Calculated properties

formula	symmetry	theory	remark	ΔE_f [eV per atom]
In5P2AsN2	R3m, no. 160	HSE06	-	0.03
CuNi4Zn5	P4/mmm, no. 123	PBEsol	-	-0.24
Zn4SSe2Te	P-4m2, no. 115	GAM	-	-0.49
Cd2HgSTe2	I-4m2, no. 119	rSCAN	-	-0.48
Hf2TiSe5S	Cm, no. 8	r²SCAN	doubtful: it includes the strain energy of another functional's geometry	-1.49
monoclinic lutetium oxyfluoride	-	r²SCAN	-	-4.16
ScZrRuCo	P4mm, no. 99	HSE06	-	-0.52
Ag3Au	P6_3/mmc, no. 194	HSE06	-	-0.04